Simulation summary

| Crystal | System | Functional | Remark | Result |
|---|---|---|---|---|
| bare Mo(110) | reaction MoOCl4 → MoOCl3* + Cl* at a full inhibitor layer of acetylacetone (enol) (bound by Hacac → C5H7O2* + ½ H2; 3.3 per nm²), 1.54 nm² cell, gas at 10 Pa | transition-state theory on optB88-vdW//r2SCAN+rVV10 | not checked against measurements; a product has no bond to the surface, and might desorb; an unconfirmed saddle; each molecule is taken to wait as the bound ion; with estimated vibrations | base-10 logarithm of the reverse rate coefficient in s⁻¹ at 400 °C 8.2 |
| Al substituting for N in a stack of orthorhombic Hf₀.₅Zr₀.₅O₂ sandwiched between TiN(111) electrodes | interface 1, electrode-side interfacial plane, coordination 6 Ti, 6.3×10^13 cm^-2 | LAK | one site in one model; the defect moves or rebonds away from this site; includes another atom's leaving its site; includes a wider rearrangement of the stack; far spins add noise; not checked against measurements | formation energy at the electrode's Fermi level (against fcc Al and N2 molecules) 6.06 eV |
| gaseous MoO(OH)2⁻ | doublet, anion of: dihydroxooxomolybdenum | ωB97X-D3(BJ) | - | zero-point vibrational energy (ZPVE) 0.755 eV; lowest harmonic vibrational frequency 162 cm^-1; harmonic wavenumber of the highest-frequency mode 3830 cm^-1 |
| the reaction CHCHCHCHCHO* + O* → CHCHCHCHCO* + OH* on Co(0001) | - | harmonic transition-state theory on RPBE//rev-vdW-DF2 | - | log10 of the forward rate constant in s⁻¹ at 200 °C, per site at unit coverages 2.0; log10 of the forward rate constant in s⁻¹ at 300 °C, per site at unit coverages 4.0; log10 of the forward rate constant in s⁻¹ at 400 °C, per site at unit coverages 5.4; log10(k_rev/s⁻¹) at 300 °C, per site at unit coverages 4.7 |